crystal; symmetry; system; method; remark; result
KH₂I; Pmmn; -; r²SCAN; -; directional harmonic mean hole mass ⟨1/m_h*⟩⁻¹ 1.472 m0
CaHN; I4mm; -; r²SCAN; -; average volume per atom 12 Å3/atom
InTaO₄; Pnc2; -; r²SCAN+D3(BJ)+SOC; -; computed lowest direct band-gap energy E_dir 4.146 eV
Ba₂RhCu₂; R3̄m; -; LDA; -; computed band gap 0.0 eV
Mg2Pt; I4/mcm; -; PBEsol; -; electron-phonon resistivity at 300 K 8 μΩ cm
ordered Y₂Hf₀.₅Zr₀.₅N₃; C2/m; -3.6% equibiaxial strain in (001); PET-MAD-S 1.6 (machine-learned potential); -; wavenumber of the lowest-lying optical phonon at the Brillouin zone centre (negative if imaginary) 124.2 cm⁻¹
Ti₃S₃Se₂Te; R3; lattice parameters set to Hf₃S₃Se₂Te values; HSE06+D3(BJ); without LO-TO splitting; highest phonon wavenumber at q = 0 (without LO–TO splitting) 329 cm⁻¹
PbSnSSe; P2/m; [100] axis strained uniaxially by -0.5%; PET-OMat-S (machine-learned potential); -; "ΔE vs. the undeformed cell 0.092 meV per atom; σ (uniaxial, tension positive) -0.213 GPa"